Simulation summary

spinel calcium chromite, temperature: 600; r2SCAN+U; four-phonon contribution to the total scattering rate of heat-carrying phonons at 600 K (BTE, r2SCAN+U): 5.7 %; thermal-conductivity-weighted median phonon mean free path Λ50 at 600 K (Boltzmann transport, r2SCAN with Hubbard U): 20.2 nm
t-lanthanum vanadate; r2SCAN+U; four-phonon contribution to the total scattering rate of heat-carrying phonons at 600 K (BTE, r2SCAN+U): 13.2 %